lanthanum(III) selenide in R3̄c by GGA-PBEsol → E_f -1.91 eV per atom; vs lab value: La2Se3 (I-43d): formation enthalpy -933.5 kJ/mol
Mg₃Zn₄O₇ in R3, neutral point defect V_Mg, 28-atom cell, from the pure elements by DFT-LDA (remark: doubtful: it includes the strain energy of another functional's geometry) → ΔE_f 8.69 eV
yttrium scandate in Pnma by GGA-PBEsol → crystal density 5.011 g/cm^3, mean nearest-neighbour distance 2.106 Å, unit cell dimension a 5.683 Å, unit-cell parameter b 7.869 Å, c-axis lattice parameter 5.390 Å, mean nearest-neighbour (NN) distance of yttrium for a coordination number of 8 2.469 Å; vs lab value: density 4.931 g/cm³ (perovskite, from unit-cell volume)
V₅S₄ in I4/m, point defect Li_V (7-fold site), 1 in 15 by PET-MAD-S 1.6 (machine-learned potential) → substitution energy E_sub -0.43 eV